According to optB86b-vdW on r2SCAN geometries, a substitutional cadmium impurity at the titanium site in dititanium nitride (Ti2N) (P4_2/mnm) (chemical potentials bounded by the elemental phases or spontaneous vacancy formation, competing compounds not considered) (remark: not checked against measurements) has a solution energy of Cd under Ti-rich conditions, relative to bulk Cd of 4.11 eV and a solution energy of Cd under N-rich conditions, relative to bulk Cd of 1.93 eV.
At the optB86b-vdW on r2SCAN geometries level, a cadmium interstitial defect in vanadium aluminium carbide (V2AlC) (P6_3/mmc) (remark: not checked against measurements; it pushes an atom of Al off its site) shows a solution energy of Cd relative to bulk Cd of 4.49 eV.
At the r2SCAN on r2SCAN+rVV10 geometries level, one CH4 molecule in GeS2 glass (lowest-energy site in one cell, centered 3.77 Å from the nearest atom of the pristine glass, shortest contact H–S 3.24 Å) (remark: not checked against measurements; a learned potential made the glass) shows an insertion energy (from the gas phase, negative when bound) of -0.11 eV.
At the DFT-r2SCAN level, a substitutional silicon impurity at the molybdenum site in Mo3Al (Pm-3n) (chemical potentials bounded by the elemental phases or spontaneous vacancy formation, competing compounds not considered) (remark: not checked against measurements) shows a solution energy of Si under Mo-rich conditions, relative to bulk Si of 1.08 eV and a solution energy of Si under Al-rich conditions, relative to bulk Si of 0.74 eV.
According to DFT-r2SCAN, a substitutional osmium impurity at the silicon site in tantalum disilicide (TaSi2) (P6_222) (chemical potentials bounded by the elemental phases or spontaneous vacancy formation, competing compounds not considered) (remark: not checked against measurements) has a solution energy of Os under Ta-rich conditions, relative to bulk Os of 1.30 eV and a solution energy of Os under Si-rich conditions, relative to bulk Os of 1.99 eV.
At the DD-PBE0 on r2SCAN geometries level, one Ag interstitial in porous carbon-doped oxide (SiCOH) with a methyl-to-Si ratio of 2/3 (q = +2, EF = Eg/2 above the VBM, average of the lowest-energy sites of all cells) (remark: not checked against measurements; the glass is a bond-switching model; this method may prefer other sites) shows a solution energy relative to a free Ag atom of 2.45 eV.
According to RPBE on r2SCAN geometries, a substitutional antimony impurity at the gold site in gold dialuminide (AuAl2) (Fm-3m) (chemical potentials bounded by the elemental phases or spontaneous vacancy formation, competing compounds not considered) (remark: not checked against measurements) has a solution energy of Sb under Au-rich conditions, relative to bulk Sb of 2.14 eV and a solution energy of Sb under Al-rich conditions, relative to bulk Sb of 0.88 eV.
According to PBEsol on rescaled r2SCAN geometries, an oxygen interstitial defect in zirconium(III) nitride (ZrN) (Fm-3m) (ground-state configuration, O adjacent to 4 Zr and 4 N, O2 gas as the O reservoir) (remark: not checked against measurements) has a solution energy E_sol excluding zero-point energy of -0.37 eV and a heat of solution with the ZPE correction calculated in r2SCAN of -0.30 eV.
At the optB86b-vdW on r2SCAN geometries level, Sn on Ti's site in Ti2CN (I41/amd) (an ordered alloy) (remark: not checked against measurements) shows a solution energy of Sn relative to bulk Sn and bulk Ti of 6.53 eV.
According to r2SCAN+rVV10, one N2 molecule in SnO2 glass (lowest-energy site in one cell, centered 2.13 Å from the nearest atom of the pristine glass, shortest contact N–Sn 2.26 Å) (remark: not checked against measurements; a learned potential made the glass; for the intact gas, which may also react with the glass) has an insertion energy (from the gas phase, negative when bound) of 1.96 eV and a zero-point energy correction to the solution energy of 0.09 eV.
According to RPBE on r2SCAN geometries, a substitutional platinum impurity at the silicon site in trinickel silicide (Ni3Si) (Pm-3m) (chemical potentials bounded by the elemental phases or spontaneous vacancy formation, competing compounds not considered) (remark: not checked against measurements) has a solution energy of Pt under Ni-rich conditions, relative to bulk Pt of 0.69 eV and a solution energy of Pt under Si-rich conditions, relative to bulk Pt of 2.39 eV.
According to RPBE on r2SCAN geometries, Na on Ti's site in Ti2AlN (P63/mmc) (remark: not checked against measurements) has a solution energy of Na relative to bulk Na and bulk Ti of 3.32 eV.
According to optB86b-vdW on r2SCAN geometries, scandium on a lattice site in wolfram (W) (Pm-3n) (lowest-energy inequivalent site) (remark: not checked against measurements) has a solution energy of Sc relative to bulk Sc of 0.50 eV.
According to optB86b-vdW on r2SCAN geometries, a substitutional magnesium impurity at the niobium site in niobium trialuminide (NbAl3) (I4/mmm) (chemical potentials bounded by the elemental phases or spontaneous vacancy formation, competing compounds not considered) (remark: not checked against measurements) has a solution energy of Mg under Nb-rich conditions, relative to bulk Mg of 2.56 eV and a solution energy of Mg under Al-rich conditions, relative to bulk Mg of 0.88 eV.
At the DFT-r2SCAN level, an Ru atom dissolved interstitially in amorphous Y2Si2O7 (q = +3, EF = Eg/2 above the VBM, average of the lowest-energy sites of all cells) (remark: not checked against measurements; a learned potential made the glass) shows a solution energy relative to a free Ru atom of -2.33 eV.
At the DFT-r2SCAN level, an Ag atom dissolved interstitially in amorphous La2Si2O7 (q = -1, EF = Eg/2 above the VBM, average of the lowest-energy sites of all cells) (remark: not checked against measurements; a learned potential made the glass) shows a solution energy referenced to bulk Ag of 3.09 eV and a solution energy relative to a free Ag atom of 0.22 eV.
At the DFT-r2SCAN level, a substitutional rhodium impurity at the cobalt site in cobalt disilicide (CoSi2) (Fm-3m) (chemical potentials bounded by the elemental phases or spontaneous vacancy formation, competing compounds not considered) (remark: not checked against measurements) shows a solution energy of Rh under Co-rich conditions, relative to bulk Rh of -0.20 eV and a solution energy of Rh under Si-rich conditions, relative to bulk Rh of -1.43 eV.
According to RPBE on r2SCAN geometries, a substitutional iridium impurity at the aluminum site in OsAl (Pm-3m) (remark: not checked against measurements) has a solution energy of Ir relative to bulk Ir and bulk Al of 1.97 eV.
According to RPBE on rescaled r2SCAN geometries, Cl trapped at a vacancy of C in titanium(IV) carbide (TiC) (Fm-3m) (Cl coordinated by 6 Ti and 12 C, vacancy formation energy included, Cl from HCl releasing H2, removed C referenced to elemental C) (remark: not checked against measurements) has a solution energy E_sol excluding zero-point energy of 1.82 eV and a heat of solution with the ZPE correction calculated in r2SCAN of 1.84 eV.
At the DFT-r2SCAN level, a substitutional titanium impurity at the nickel site in Ni2Al3 (P-3m1) (remark: not checked against measurements) shows a solution energy of Ti relative to bulk Ti and bulk Ni of 3.08 eV.
According to DD-PBE0 on r2SCAN geometries, an Ag atom dissolved interstitially in amorphous Si4O5N2 (q = +1, EF = Eg/2 above the VBM, average of the lowest-energy sites of all cells) (remark: not checked against measurements; a learned potential made the glass) has a solution energy relative to a free Ag atom of -1.05 eV.
According to DFT-r2SCAN, a rhodium interstitial defect in hafnium diboride (HfB2) (P6/mmm) (remark: not checked against measurements; may not be converged with the cell's size; it pushes an atom of B off its site) has a solution energy of Rh relative to bulk Rh of 8.17 eV.
According to PBE0-D3(BJ) on r2SCAN+rVV10 geometries, one triplet O2 molecule in Nb2O5 glass (lowest-energy site in one cell, centered 2.83 Å from the nearest atom of the pristine glass, shortest contact O–Nb 2.82 Å) (remark: not checked against measurements; a learned potential made the glass; the search can miss sites where the gas takes an electron or reacts) has an insertion energy (from the gas phase, negative when bound) of -0.25 eV.
At the optB86b-vdW on r2SCAN geometries level, a germanium interstitial defect in nickel disilicide (NiSi2) (Fm-3m) (remark: not checked against measurements; it pushes an atom of Si off its site) shows a solution energy of Ge relative to bulk Ge of 4.02 eV.
At the r2SCAN on rescaled RPBE geometries level, He trapped at a vacancy in cobalt metal (Co) (P6_3/mmc) (ferromagnetic host, He at a vacancy site surrounded by 12 Co atoms, energy includes creating the vacancy, He reference: He gas) (remark: not checked against measurements; this functional tends to overestimate metals' moments) shows a solution energy E_sol excluding zero-point energy of 4.10 eV and a ZPE-corrected solution energy (ZPE from RPBE) of 4.17 eV.
At the PBEsol on rescaled r2SCAN geometries level, interstitial I in CoSi (P213) (most stable site, I takes a site of Si and pushes that atom out, I next to 6 Co and 7 Si, one Si atom moved from its own site to a site of Co, host Co displaced off the lattice sites, I taken from HI with release of H2) (remark: not checked against measurements; the small cell strains the interstitial, raising its energy) shows a solution energy E_sol excluding zero-point energy of 11.20 eV and a heat of solution with the ZPE correction calculated in r2SCAN of 11.23 eV.
At the DFT-r2SCAN level, a substitutional tin impurity at the silicon site in titanium disilicide (TiSi2) (Cmcm) (lowest of the nonequivalent sites, elemental-reference or zero-vacancy-energy bounds for the rich limits, equilibrium with other compounds disregarded) (remark: not checked against measurements) shows a solution energy of Sn under Ti-rich conditions, relative to bulk Sn of 0.58 eV and a solution energy of Sn under Si-rich conditions, relative to bulk Sn of 1.28 eV.
According to DD-PBE0 on r2SCAN geometries, rhodium interstitial in amorphous SiBCN with 8% hydrogen (total cell charge 0, mean over cells of the lowest-energy site) (remark: not checked against measurements; the glass is a bond-switching model; the guest binds to a flaw of the glass in some cells; the glass settled further in some cells; charge or spin leaves the guest in some cells) has a solution energy relative to a free Rh atom of -4.20 eV.
According to DFT-r2SCAN, an Ni atom dissolved interstitially in amorphous Y2O3 (total cell charge 0, mean over cells of the lowest-energy site) (remark: not checked against measurements; a learned potential made the glass; the glass settled further in some cells) has a solution energy referenced to bulk Ni of 1.35 eV and a solution energy relative to a free Ni atom of -3.24 eV.
At the DFT-r2SCAN level, S trapped at a vacancy of N in tungsten mononitride (WN) (Pm-3m) (S adjacent to 4 W and 8 N, including the cost of creating the N vacancy, relative to gas-phase S2 and pure nitrogen) (remark: not checked against measurements) shows a solution energy E_sol excluding zero-point energy of 1.95 eV and a solution energy E_sol including zero-point energy of 2.01 eV.
At the PBEsol on rescaled r2SCAN geometries level, a fluorine interstitial defect in tungsten silicide (WSi2) (I4/mmm) (energetically most favorable site, F supplied by HF precursor, H2 given off) (remark: not checked against measurements) shows a solution energy E_sol excluding zero-point energy of 5.72 eV and a heat of solution with the ZPE correction calculated in r2SCAN of 5.69 eV.
At the PBEsol on r2SCAN geometries level, an Bi atom dissolved interstitially in amorphous Ta50C25N25 (starting positions at the largest voids, after relaxation, mean over sites) (remark: not checked against measurements; a learned potential made the glass; an estimate, as the glass settled further at some sites) shows a solution energy referenced to bulk Bi of 2.25 eV.